First-principles data

amorphous SiO2 with 4.1 OH per nm², bis(cyclopentadienyl)dimethylhafnium adsorbed on a full inhibitor layer of trimethoxy(propyl)silane (bound by Si(nPr)(OMe)3 + H* → SiC5H13O2* + CH4O; 2.8 per nm²), 1.45 nm² cell; r²SCAN+rVV10 (remark: not checked against measurements; one patch of a glass that a learned potential made; the slab has a lower form); adsorption energy of the intact molecule, negative when bound: -0.59 eV
amorphous phase of InGaZnO₄ (270 K/ps quench), Zn atom (bonded to 5 O; 2.51 Å from the defect) at interstitial H (charge +1; as a hydroxyl; nearest metals Zn at 2.5 Å, Zn at 2.5 Å, In at 2.7 Å, Ga at 3.0 Å and Ga at 3.0 Å); HSE06 on r²SCAN geometries (remark: such values missed their lab check; a learned potential made the glass; the sign means little, as η is near 1); ⁶⁷Zn quadrupolar coupling constant C_Q: 8.6 MHz